Formula  Symmetry  System  Method  Result
Ba2BiAlS5  Cmc21  (010) surface, ending in S over S  r²SCAN+rVV10  vertical relaxation of surface sulfur (negative towards the centre of the slab) -0.11 Å
Co1.5Pd0.5MnAl  Fm-3m  random alloy  r2SCAN  mean absolute spin magnetic moment within Co atomic spheres 1.14 μ_B; mean absolute spin magnetic moment within Pd atomic spheres 0.19 μ_B; mean absolute spin magnetic moment within Mn atomic spheres 3.24 μ_B; mean absolute spin magnetic moment within Al atomic spheres 0.09 μ_B